Calculated properties

clean (110) surface of molybdenum, Cl atom (bonded to 3 Mo of the surface; one of 3 alike) of reacted SiHCl3 (split into SiH (on Mo) and 3 × Cl (on Mo)), coverage 0.89 per nm²; r2SCAN+rVV10 (remark: other products may be lower); smallest r(Cl–Mo) to a substrate atom: 2.49 Å; longest Cl–Mo(surf) bond length: 2.58 Å; vertical distance above the highest heavy atom of the adsorbate-free surface: 1.9 Å